DFT results

crystal & space group & system & theory & remark & result \\
\hline
cubic Bi$_4$Si$_3$O$_{12}$ & I$\bar{4}$3d & Co-on-Bi substitution (Co$_{\mathrm{Bi}}$), 1 out of 8 & HSE & - & theoretical HOMO-LUMO gap 2.493 eV; net magnetic moment of the simulation cell (spin only) 4 μB; largest local magnetic moment (spin contribution) 3.010 μB \\
monoclinic In$_2$Al$_2$AsSb$_3$ & Cm & P-on-As substitution (P$_{\mathrm{As}}$) (next to 3 Al and 1 In), 1 out of 6 & mBEEF & - & theoretical HOMO-LUMO gap 0.000 eV \\
Br$_{6}$Cs$_{2}$U & Fm$\bar{3}$m & - & HSE & - & theoretical HOMO-LUMO gap 3.019 eV; largest local magnetic moment (spin contribution) 2.046 μB \\
zinc-blende GaSb & - & Ag-on-Ga substitution (Ag$_{\mathrm{Ga}}$), 12.5% Ag doping & DD-RSH-CAM & doubtful: the moment doesn't fit the electron count, so bands are partly filled on this k-mesh & theoretical HOMO-LUMO gap 0.000 eV; net magnetic moment of the simulation cell (spin only) 0.750 μB; largest local magnetic moment (spin contribution) 0.123 μB \\
tetragonal Rb$_5$AgO$_2$Te & P4/mmm & Pb-on-Ag substitution (Pb$_{\mathrm{Ag}}$), 1 out of 4 & HSE & - & theoretical HOMO-LUMO gap 1.062 eV; net magnetic moment of the simulation cell (spin only) 1 μB; largest local magnetic moment (spin contribution) 0.060 μB \\
orthorhombic Cu$_2$ZnSnS$_4$ & Pmn2$_1$ & Te-on-S substitution (Te$_{\mathrm{S}}$) (site 1 of 3), 1 out of 16 & HSE & - & theoretical HOMO-LUMO gap 1.052 eV \\
rhombohedral In$_6$ReO$_{12}$ & R$\bar{3}$ & neutral O monovacancy (V$_{\mathrm{O}}$) (3-fold site), 38 atoms per supercell & revM06 & - & theoretical HOMO-LUMO gap 2.927 eV; net magnetic moment of the simulation cell (spin only) 4 μB; largest local magnetic moment (spin contribution) 2.845 μB \\
triclinic H$_6$CdI$_2$C$_2$N$_2$O$_2$ & P$\bar{1}$ & neutral I monovacancy (V$_{\mathrm{I}}$), 30 atoms per supercell & RS-DDH & - & theoretical HOMO-LUMO gap 2.070 eV; net magnetic moment of the simulation cell (spin only) 1 μB; largest local magnetic moment (spin contribution) 0.312 μB \\
trigonal GaAl$_3$N$_2$P$_2$ & P3m1 & In-on-Ga substitution (In$_{\mathrm{Ga}}$), 1 out of 4 & HSE & - & theoretical HOMO-LUMO gap 0.174 eV \\
monoclinic CaCr$_2$Se$_4$ & P2/m & Mn-on-Cr substitution (Mn$_{\mathrm{Cr}}$) (site 2 of 2), 1 out of 8 & PBE0 & doubtful: the k-mesh, or the interpolation on it, may be too coarse & theoretical HOMO-LUMO gap 0.575 eV \\
monoclinic Cs$_2$K$_2$OsO$_4$ & C2/m & - & M08-SO & - & theoretical HOMO-LUMO gap 4.286 eV; largest local magnetic moment (spin contribution) 1.530 μB \\
rhombohedral In$_3$GaAs$_4$ & R3m & neutral Ga monovacancy (V$_{\mathrm{Ga}}$) (site 1 of 2), 48 atoms per supercell & HSE & - & theoretical HOMO-LUMO gap 0.000 eV \\